Calculated properties

Compound	Case	Method	Remark	Result
adlayer of MoCp on Mo/Si-terminated tetragonal MoSi2(110)	1.61 nm² cell	rev-vdW-DF2	-	work function of the adsorbate-covered surface at 0.6 per nm² 4.17 eV; mean Bader charge per adsorbate at 0.6 per nm² 0.17 e; work function of the adsorbate-covered surface at 1.9 per nm² 3.80 eV; mean Bader charge per adsorbate at 1.9 per nm² 0.02 e; work function of the adsorbate-covered surface at 2.5 per nm² 3.73 eV; mean Bader charge per adsorbate at 2.5 per nm² 0.04 e
c-silicon	Al_Si defect	HSE06	not checked against measurements	upper limit of the stable charge-state range 0.00 e; lowest value of q among the stable charge states -1 e